Calculated properties

| Compound | Symmetry | Case | Method | Remark | Result |
|---|---|---|---|---|---|
| am-Ga2O3 | - | O atom (bonded to 3 Ga; 2.76 Å from the defect) at an O vacancy holding two H (charge 0; as two H on metals; the missing O was bonded to 3 Ga; nearest metals Ga at 1.8 Å, Ga at 1.9 Å, Ga at 2.0 Å, Ga at 2.8 Å and Ga at 3.2 Å) | HSE06 on r²SCAN geometries | such values missed their lab check; a learned potential made the glass | quadrupole coupling C_Q of ¹⁷O 5.81 MHz |
| pristine (001) facet of m-HfO2 | - | Mo atom (in F4Mo; bonded to 4 F, and to 2 O of the surface) of reacted MoF6 (split into F4Mo (on Hf and O) and 2 × F (on Hf)), areal coverage of 0.95 per square nanometer | HSE06 ΔSCF on r²SCAN+rVV10 geometries | its lab check passed, but had no case like this; the surface is metastable, as it has a lower form; its calibration, in a metal, may not carry over; other products may be lower; less sure, as electrons probably drifted into a level that the hole pulls down; functionals disagree widely; less sure for a transition metal in a compound | core-level Mo 3d5/2 binding energy (from the vacuum level of the adsorbate-free surface, calibrated to one measured line) 241.13 eV |
| amorphous InGaZnO4 with a surface OH density of 6.9 nm⁻² | - | band of the O-H stretch of weakly hydrogen-bonded OH bonded to Ga (one mode per cell) at the reacting site before the step O-H* + MoO2Cl2 → O-MoO2Cl* + HCl, 1.2 nm² supercell | rev-vdW-DF2 | one small patch, and a learned potential made the glass | mean length of the stretching bonds 0.974 Å |
| TiN(111), with a full layer of O in the places of the next N, and H on one O in three | - | C atom (in C11H24HfN3, which has no bond to the surface; bonded to H, 2 C and Hf; one of 5 alike) of reacted HfCp(NMe2)3 (turned into C11H24HfN3 (with H from the slab, with no bond to the surface)), coverage 0.62 per nm² | r²SCAN ΔSCF on r²SCAN+rVV10 geometries | not checked against measurements; an idealized termination; other products may be lower; the hole is probably overscreened in this small cell; a charge-transfer final state, so the main line may lie higher | core-level C 1s binding-energy shift (relative to C bonded to H, 2 C and Hf in gaseous HfCp(NMe2)3, after adding the adsorbate-free surface's work function) -0.57 eV; final-state (screening) part of the C 1s shift (relative to C bonded to H, 2 C and Hf in gaseous HfCp(NMe2)3, after adding the adsorbate-free surface's work function) -1.90 eV |
| the third transition state in the aqueous cleavage of the Si-Sb bond of Si(OH)3-SbH2 (a cluster model of antimony-doped silicon) by HF2⁻ | - | 3 further explicit waters, etchant at 1 mol/L, associative path; at this point: H transfer | B3LYP-D4/C-PCM | - | Si-Sb distance (bond to the leaving group) 4.425 Å; magnitude of the imaginary frequency 1297 cm-1 |
| Os | P63/mmc | Au_Os | PBEsol on r²SCAN geometries | not checked against measurements | solution energy (against bulk Au) 2.04 eV |
| HfZrO4 | Pc | Ga_Hf-Ga_Hf associate, polar orthorhombic phase, Hf and Zr in alternate (001) planes, charge -1, spin 1/2, about C1 symmetry, nucleus: O with 1 Ga at 1.90 Å, 1 Zr at 2.16 Å and 1 Hf at 2.23 Å, 2.88 Å from the atom with the most spin | HSE06 | this charge is never the stable one | net p spin on the atom (in its PAW sphere) 0.024 electrons |
| InP | F-43m | In on P's site at the P core of the 30° Shockley partial, Burgers vector 1/6⟨112⟩, line along ⟨110⟩, glide plane (111), core structure: glide set, with its core atoms paired along the line, one defect per 16.7 Å of line | HSE06 on r²SCAN geometries | not checked against measurements | transition level above the bulk valence band (-1/-2, in the bulk) 1.29 eV |
| perovskite CaTiO3:Nd,Al (2 Nd_Ca + 2 Al_Ti per 8 f.u.) | - | one SQS, stress-free, space group Pm, pseudocubic axes a ≤ b ≤ c, single domain at 0 K and fixed strain | PBEsol | the same calculation in r2SCAN+rVV10 missed its lab check; the perovskite cell's tilts and polarity may come from its cation order; the cell is polar, so this may be a frozen ferroelectric's response; r2SCAN+rVV10 overestimates undoped CaTiO3's permittivity | permittivity between fields of ±1 MV/cm (along a) 110; polarization induced by 1 MV/cm (along a) 9.62 μC/cm²; energy density stored at 1 MV/cm (along a) 3.62 J/cm³ |
| SiH2I2 on the 2×1 Si(100) surface, each dimer half NH2- and half H-terminated, with the NH2 ends all on one side of the row | - | not dissociated, surface concentration 0.85E14 cm-2 | r²SCAN+rVV10 | at best metastable, as a reacted form is lower in r2SCAN+rVV10 | net Bader charge on the adsorbate -0.02 e; vacuum level shift on adsorption 1.21 eV |
| amorphous InZnO_x (In/Zn = 5/1) | - | In atom (bonded to 6 O at 2.12 to 2.43 Å), quenched, defect-free, sample ID 4 | LAK on r²SCAN geometries | such values missed their lab check, which had only other elements; a learned potential made the glass | quadrupole coupling C_Q of ¹¹⁵In -238 MHz |
| excess fluorine atom in a-Ti42Si8N50 | - | in one cell, at the highest saddle of the easiest endless path, with nearby atoms Ti 2.01, Ti 2.03, Ti 2.07, N 2.30, Ti 2.49 Å away, without zero-point energy | RPBE on rescaled r²SCAN geometries | not checked against measurements; a most stable site has a host atom moved to another place, and a lower one may have been missed; for H in metallic glasses such barriers are mostly above the measured ones; a learned potential made the glass | activation energy of diffusion 2.65 eV |
| gaseous GaCl2(StBu) | - | name: (tert-butanethiolato)dichlorogallium | binary-encounter-Bethe (BEB) theory on G0W0 levels//ωB97X-D3(BJ) | not checked against measurements | electron energy at the peak of the ionization cross section 70 eV |
| gaseous SiMe2(SiMe3) | - | name: dimethyl(trimethylsilyl)silicon | binary-encounter-Bethe (BEB) theory on G0W0 levels//ωB97X-D3(BJ) | not checked against measurements | total electron-impact ionization cross section at 50 eV 23.5 Å²; total electron-impact ionization cross section at 70 eV 24.1 Å²; total electron-impact ionization cross section at 100 eV 22.8 Å²; total electron-impact ionization cross section at 200 eV 17.3 Å²; total electron-impact ionization cross section at 500 eV 9.82 Å²; total electron-impact ionization cross section at 1000 eV 5.87 Å² |
| baddeleyite (ZrO2) | - | Pd_Zr, charge +1, spin 1/2, about C1 symmetry, nucleus: O with 3 Zr at 2.03 to 2.18 Å, 2.99 Å from the atom with the most spin | r²SCAN on HSE06 geometries | a lower, rearranged state exists | quadrupole coupling eQVzz/h of ¹⁷O -1.14 MHz; net spin on the atom (in its Voronoi cell) 0.032 electrons |
| a perfect crystal of CsCl-type RhAl | - | pulled normal to (111) at 0 K with the lateral lattice held and no shear, in its smallest cell, which allows no slip, tension positive | PBEsol | - | normal stress (at 18% strain) 28.8 GPa; normal stress (at 21% strain) 29.7 GPa; normal stress (at 24% strain) 30.2 GPa; normal stress (at 27% strain) 30.3 GPa; normal stress (at 27.75% strain) 30.3 GPa; normal stress (at 28.5% strain) 30.3 GPa |
| Ge(100)-(2×1) with one OH and one H on each dimer, all OH on the same side of the dimer row, after replacing 3.1 OH per nm² by F | - | removal of one surface atom as GeF2(g), surface unit cell of 1.28 nm² | HSE06//r²SCAN+rVV10 | not checked against measurements; an upper bound | removal energy (at the easiest site found, with any ligands taken from the surface) 3.61 eV |
| wurtzite AlN | P63mc | Ge_Al-Zr_Al associate, minimum-energy configuration at every charge state | DD-r²SCAN | not checked against measurements | relaxation volume (charge 0) 14.9 Å³; slope of the formation energy with tensile biaxial strain in the (001) plane (charge 0) -266 meV/%; slope of the formation energy with tensile strain under uniaxial stress along [100] (charge 0, minimum over orientations) -109 meV/%; slope of the formation energy with tensile strain under uniaxial stress along [100] (charge 0, maximum over orientations) -87 meV/% |
| Mn/Cu(110) (single adatom, 1.5% biaxial tensile strain) | - | - | transition-state theory on PBEsol with r²SCAN+rVV10's prefactor | not checked against measurements | rate per path of hopping in the second easiest direction (25 °C) 2.2e-09 s⁻¹; rate per path of hopping in the second easiest direction (100 °C) 4.1e-05 s⁻¹; rate per path of hopping in the second easiest direction (250 °C) 2.9 s⁻¹; rate per path of hopping in the second easiest direction (400 °C) 1400 s⁻¹ |
| clean Si0.5Ge0.5(100) p(2x2) slab with tilted dimers | - | one impact of a neutral 35 eV Ar atom, normal incidence, aimed 0.1 Å from the middle of the widest gap between the top atoms, path passing 0.51 Å from Ge 2.9 Å below the top and 1.52 Å from Ge 4.3 Å below the top, slab at 0 K | RPBE on r²SCAN geometries | not checked against measurements; not converged with the k-mesh; one trajectory, not a mean | lasting energy change (of the relaxed slab and whatever left it, at rest, over the untouched slab and the free projectile) 3.51 eV |
| α-quartz GeO2 | P3121 | B on Ge's site, net spin 2 μB at charge +1 and 1 μB at charge 0, in a metastable form at charge 0 | HISS | the same atoms are lower as another defect; the carrier changes its orbital on the way; a real capture probably passes through an excited state; from an extrapolated curve; such barriers missed their lab check, and real ones can be far lower | classical capture barrier from the configuration-coordinate curves (hole capture at charge 0) 0.06 eV |
| single Mg interstitial in a-C:H with 36% H content | - | q = 0, cell-to-cell mean | r2SCAN | not checked against measurements; the glass is a bond-switching model; a lower path may be missing; the glass settles at the lowest site, which raises the barrier | barrier to migrate 10 Å from its lowest site 2.44 eV |
| θ-TaN | P-6m2 | Mo_Ta-Va_Ta associate, most stable configuration on the diffusion path | PBEsol | a rival form or path lies close; not checked against measurements | relaxation volume -5.5 Å³ |
| Si3H8* ⟶ SiH3SiH2SiH2* + H* on a 8.9 nm⁻² Cl-precovered, Si-terminated IrSi(011) surface (b < a < c) | - | 1.57 nm² surface supercell | r²SCAN+rVV10//rev-vdW-DF2 | the same calculation in rev-vdW-DF2 missed its lab check on clean surfaces' barriers; the saddle has no imaginary mode on a rigid slab; DFT didn't follow the whole path; it binds differently on the clean surface; the clean surface's value is doubtful | energy of the transition state less that on the clean surface, both relative to the gas 0.65 eV |